According to r²SCAN, CoAgCu2 in P6/mmm has an average DOS within approximately ±0.4 eV of the Fermi level of 0.536 states/eV per atom, a spin polarization near EF of -47.24 % and a largest on-site spin moment of 2.010 Bohr magnetons.
According to mBJ, TaYO4 in #4 (shear strain of +3.38% between the [001] and [010] directions) has a CBM effective mass of 1.72 m_e.
According to GGA-PBEsol, IrRu3 in #166 has a computed band gap Eg of 0.00 eV.
At the MACE-MPA-0 (machine-learned potential) level, Ir4NiSi10 in I4/m shows a modulus of rigidity (Hill average) of 34.23 GPa, a VRH-averaged elastic modulus E of 96.59 GPa, a C11 of 218.7 GPa, a C12 of 155.9 GPa, a C13 of 166.1 GPa and a C33 of 217.3 GPa.